DFT results

ωB97X-D3(BJ) run on transition state of the gas-phase insertion Ni(tmeda)Cl2 + SiF2 → Ni(SiClF2)(tmeda)Cl, singlet path; tmeda: tetramethylethylenediamine (remark: spin-contaminated) finished: length of the Ni-Cl bond being cleaved = 2.27 angstrom, Mayer bond index of the breaking Ni···Cl bond = 0.65, length of the forming Ni–Si bond = 2.96 angstrom, Mayer bond order (MBO) of the Ni–Si bond being formed = 0.20, length of the forming Si–Cl bond = 2.55 angstrom, Mayer bond order (MBO) of the Si–Cl bond being formed = 0.40
ωB97X-D3(BJ) run on initial complex of NiHCl with AlH₃ on the gas-phase ligand-exchange pathway to NiH₂ + AlH₂Cl, spin triplet finished: Ni–Cl distance (bond broken in the reaction) = 2.11 angstrom, Mayer bond order (MBO) of the Ni–Cl bond cleaved during the reaction = 1.04, Al–H distance (bond broken in the reaction) = 1.76 angstrom, Mayer bond order (MBO) of the Al–H bond cleaved during the reaction = 0.46, Ni-H bond distance (bond that forms during the reaction) = 1.65 angstrom, MBO(Ni–H) for the bond formed during the reaction = 0.50